At the PBEsol level, α-Ti ([0001]–[1$\bar{1}$00] shear strain: +3.6%) shows a lowest optical phonon frequency at Γ (imaginary shown as negative) of 125.8 cm^-1. At the Stillinger-Weber (force field) level, a sheet of WTe$_{2}$ (biaxial strain ε$_{∥}$ = -0.8%) shows a lowest optical phonon frequency at Γ (imaginary shown as negative) of 111.2 cm^-1. At the PET-OMat-S (machine-learned potential) level, HfWTa2Si4 (Pm) shows a lowest optical phonon frequency at Γ (imaginary shown as negative) of 102.8 cm^-1. At the r²SCAN level, ordered Cd$_{0.5}$Zn$_{0.5}$ (Fd$\bar{3}$m) shows a lowest optical phonon frequency at Γ (imaginary shown as negative) of 78.00 cm^-1. According to PET-MAD-S 1.6 (machine-learned potential), BaGa2H2 (P-3m1) (+3% uniaxial strain along [0001], other dimensions held) has a lowest optical phonon frequency at Γ (imaginary shown as negative) of 92.74 cm^-1. At the MACE-MPA-0+D3(BJ) (machine-learned potential) level, InGaAl2S6 (R3) shows a lowest optical phonon frequency at Γ (imaginary shown as negative) of 90.97 cm^-1. According to r²SCAN, TaW (Cmmm) has a lowest optical phonon frequency at Γ (imaginary shown as negative) of 144.9 cm^-1. According to SevenNet-l3i5 (machine-learned potential), Hf$_{3}$Zr$_{3}$Ti$_{2}$O$_{16}$ (C2) has a lowest optical phonon frequency at Γ (imaginary shown as negative) of 53.80 cm^-1. According to optB86b-vdW, NiAs-type TiAs (P6$_{3}$/mmc) has a lowest optical phonon frequency at Γ (imaginary shown as negative) of 187.8 cm^-1. At the PBE level, LaScSi$_{2}$O$_{7}$ (C2) shows a lowest optical phonon frequency at Γ (imaginary shown as negative) of 75.14 cm^-1. At the GFN1-xTB (tight binding) level, ordered Si$_{0.5}$Ge$_{0.25}$Sn$_{0.25}$ (P3m1) (pressure: 1 GPa) shows a lowest optical phonon frequency at Γ (imaginary shown as negative) of 38.86 cm^-1. At the MACE-MPA-0 (machine-learned potential) level, ordered Mg$_{0.5}$Zn$_{0.5}$O (R$\bar{3}$m) (uniaxial strain ∥ [11$\bar{2}$0]: -0.5%) shows a lowest optical phonon frequency at Γ (imaginary shown as negative) of 103.3 cm^-1. At the SevenNet-l3i5 (machine-learned potential) level, Sn2GaTaO6 (P4/mmm) shows a lowest optical phonon frequency at Γ (imaginary shown as negative) of -162.5 cm^-1. According to PET-MAD-S 1.6 (machine-learned potential), BeCd2HgTe4 (Pm) has a lowest optical phonon frequency at Γ (imaginary shown as negative) of 26.14 cm^-1. According to r2SCAN+D3(BJ)-ATM, La4N2Te3 (Pnnm) has a lowest optical phonon frequency at Γ (imaginary shown as negative) of 30.30 cm^-1. At the PBEsol level, Rb$_{3}$Sb$_{2}$Cl$_{9}$ (P321) (lattice fixed to that of Cs$_{3}$Sb$_{2}$Cl$_{9}$) shows a lowest optical phonon frequency at Γ (imaginary shown as negative) of -29.82 cm^-1, a ⟨ε$_{∞}$⟩ of 3.519, a n$_{avg}$ (long-wavelength limit, mean over directions) of 1.876 and an optical birefringence (extraordinary minus ordinary) of -0.011. At the MACE-MPA-0 (machine-learned potential) level, a sheet of ZrS$_{2}$ (biaxial strain ε$_{∥}$ = +2%) shows a lowest optical phonon frequency at Γ (imaginary shown as negative) of 148.5 cm^-1. At the MACE-MPA-0 (machine-learned potential) level, Fe$_{3}$PtNi$_{8}$ (Pmmm) shows a lowest optical phonon frequency at Γ (imaginary shown as negative) of 92.16 cm^-1. According to GFN1-xTB (tight binding), a sheet of WS$_{2}$ (biaxial strain ε$_{∥}$ = -1.5%) has a lowest optical phonon frequency at Γ (imaginary shown as negative) of 313.1 cm^-1. At the PET-OMAD-S (machine-learned potential) level, wurtzite CdTe (P6$_{3}$mc) shows a lowest optical phonon frequency at Γ (imaginary shown as negative) of 27.39 cm^-1. According to PBE, ordered Sc$_{0.5}$In$_{0.5}$N (R$\bar{3}$m) has a lowest optical phonon frequency at Γ (imaginary shown as negative) of 124.1 cm^-1, a ⟨ε$_{∞}$⟩ of 9.232, a n$_{avg}$ (long-wavelength limit, mean over directions) of 3.038 and an optical birefringence (extraordinary minus ordinary) of -0.073. At the PET-OMAD-S (machine-learned potential) level, RuSi (P213) (on the lattice of CoSi) shows a lowest optical phonon frequency at Γ (imaginary shown as negative) of 204.2 cm^-1. According to PBE, ordered PbSi$_{0.5}$Ge$_{1.5}$ (Cm) has a lowest optical phonon frequency at Γ (imaginary shown as negative) of 37.60 cm^-1. According to PBEsol, tetragonal potassium chloroplatinite (P4/mmm) has a lowest optical phonon frequency at Γ (imaginary shown as negative) of 80.00 cm^-1.